First-principles data

Sb₆Y₅Zr (space group C2/m), neutral yttrium self-interstitial, pure-element reservoirs, 36-atom supercell / r²SCAN / formation energy E_f 2.96 eV
PtRh₂ (space group I4/mmm), neutral antisite platinum on the rhodium sublattice, platinum-rich, 27 atoms/cell / SevenNet-l3i5 (machine-learned potential) / formation energy E_f -0.07 eV
KCrS2 (space group R3m), neutral O interstitial, 28-atom cell, from the pure elements / r²SCAN / formation energy E_f -1.08 eV
GaHf₄In (space group P4/mcc), neutral indium self-interstitial, pure-element reservoirs, 24-atom supercell / PET-OMAD-S (machine-learned potential) / formation energy E_f 3.68 eV
Ca₂Pt₃Sb (space group R3̄m), neutral antisite antimony on the platinum sublattice, pure-element reservoirs, 24-atom supercell / r²SCAN (remark: doubtful) / formation energy E_f 1.31 eV
As₅In₈P₃ (space group R3m), neutral indium monovacancy (site 5 of 8), pure-element reservoirs, 48-atom supercell / r²SCAN+D4 (remark: doubtful: it includes the strain energy of another functional's geometry) / formation energy E_f 4.13 eV
Cd₆SSe₄Te (space group Cm), neutral hydrogen in an interstitial position, pure-element reservoirs, 36-atom supercell / PBEsol / formation energy E_f 1.43 eV
Ti6CSb2 (space group P-62m), neutral Sb vacancy, 27-atom cell, from the pure elements / optPBE-vdW (remark: doubtful: it includes the strain energy of another functional's geometry) / formation energy E_f 2.93 eV
HgZnS2 (space group Pm), neutral S vacancy (site 5 of 6), 24-atom cell, from the pure elements / HSE06 (remark: doubtful: it includes the strain energy of another functional's geometry) / formation energy E_f 1.43 eV
Y3AsS2 (space group Immm), neutral B interstitial, 30-atom cell, from the pure elements / HSE06 (remark: doubtful: it includes the strain energy of another functional's geometry) / formation energy E_f 2.95 eV
Cu₁₁NiPt₄ (space group Fmmm), neutral copper monovacancy (site 3 of 5), pure-element reservoirs, 32-atom supercell / SevenNet-0 (machine-learned potential) / formation energy E_f 0.95 eV
Sc2MoO6 (space group P42/mnm), neutral Sc-on-Mo antisite, 36-atom cell, from the pure elements / r²SCAN / formation energy E_f 3.09 eV
S₃Se₅Sn₂Zr₂ (space group P3m1), neutral selenium monovacancy (site 5 of 5), pure-element reservoirs, 36-atom supercell / r²SCAN (remark: doubtful: it includes the strain energy of another functional's geometry) / formation energy E_f 3.33 eV
AlIn₂Sc₅ (space group I4/mmm), neutral indium monovacancy, pure-element reservoirs, 32-atom supercell / LDA (remark: doubtful: it includes the strain energy of another functional's geometry) / formation energy E_f 2.51 eV
InMg₇Sn₂ (space group I4/mmm), neutral tin monovacancy, pure-element reservoirs, 30-atom supercell / SevenNet-l3i5 (machine-learned potential) (remark: doubtful: it relaxed to a cell whose proportions differ from the given one's by over 8%) / formation energy E_f 1.47 eV
In2Al5AsSb6 (space group Imm2), neutral In-on-Al antisite (site 2 of 5), 28-atom cell, from the pure elements / r²SCAN / formation energy E_f 0.11 eV
RuTa₂ (space group Cmcm), neutral ruthenium monovacancy, ruthenium-rich, 36 atoms/cell / HSE06 (remark: doubtful: it includes the strain energy of another functional's geometry) / formation energy E_f 2.85 eV
AgPt₂Te₃ (space group P3̄m1), neutral platinum self-interstitial, pure-element reservoirs, 36-atom supercell / r²SCAN / formation energy E_f 0.80 eV
Ni₄Sc₃Y (space group R3̄m), neutral yttrium monovacancy, pure-element reservoirs, 32-atom supercell / SevenNet-l3i5 (machine-learned potential) / formation energy E_f 2.59 eV
LaMnO₆Sb (space group P312), neutral oxygen self-interstitial, pure-element reservoirs, 27-atom supercell / PBEsol / formation energy E_f 1.19 eV
SrSbAsO6 (space group P312), neutral O interstitial, 27-atom cell, from the pure elements / HSE06 (remark: doubtful: it includes the strain energy of another functional's geometry) / formation energy E_f 1.67 eV
RuTa₂W₂ (space group I4/mmm), neutral tungsten monovacancy, pure-element reservoirs, 25-atom supercell / rMS-RPBEl (remark: doubtful: it includes the strain energy of another functional's geometry) / formation energy E_f 3.35 eV
AgRuSc₄ (space group P4/mmm), neutral antisite silver on the scandium sublattice (next to 4 Ag and 9 Sc), pure-element reservoirs, 24-atom supercell / optPBE-vdW (remark: doubtful: it includes the strain energy of another functional's geometry) / formation energy E_f -0.21 eV
Cu₂GeTe₄Tl₂ (space group Fmm2), neutral antisite germanium on the thallium sublattice, pure-element reservoirs, 36-atom supercell / SOGGA (remark: doubtful: it includes the strain energy of another functional's geometry) / formation energy E_f 1.05 eV
InIr₂Sc (space group Fm3̄m), neutral antisite scandium on the indium sublattice, pure-element reservoirs, 32-atom supercell / vdW-DF3-opt2 / formation energy E_f -1.71 eV
CdHg₂SeTe₂ (space group Imm2), neutral tellurium self-interstitial, pure-element reservoirs, 30-atom supercell / AM05 (remark: doubtful: it includes the strain energy of another functional's geometry) / formation energy E_f 1.34 eV
NS₃Se₃Y₈ (space group R3̄m), neutral antisite sulfur on the selenium sublattice, pure-element reservoirs, 30-atom supercell / PET-OMat-S (machine-learned potential) / formation energy E_f -0.46 eV
AsRhZr (space group P31m), neutral antisite arsenic on the rhodium sublattice, pure-element reservoirs, 27-atom supercell / r²SCAN+rVV10 (remark: doubtful: it includes the strain energy of another functional's geometry) / formation energy E_f 2.30 eV
F₆HgNaRb (space group P312), neutral fluorine monovacancy, pure-element reservoirs, 27-atom supercell / LDA (remark: doubtful: it includes the strain energy of another functional's geometry) / formation energy E_f 0.84 eV
InN₇Sc₅Y (space group R3m), neutral nitrogen monovacancy (site 2 of 7), pure-element reservoirs, 42-atom supercell / PET-OMat-S (machine-learned potential) / formation energy E_f 3.56 eV
As₃Ga₈Sb₅ (space group P1), neutral gallium monovacancy (site 6 of 8), pure-element reservoirs, 32-atom supercell / PET-MAD-S 1.6 (machine-learned potential) / formation energy E_f 2.68 eV
As₅Ga₄In₂Sb (space group C2), neutral gallium monovacancy (next to 3 As and 1 Sb), pure-element reservoirs, 24-atom supercell / HSE06 (remark: doubtful: it includes the strain energy of another functional's geometry) / formation energy E_f 2.97 eV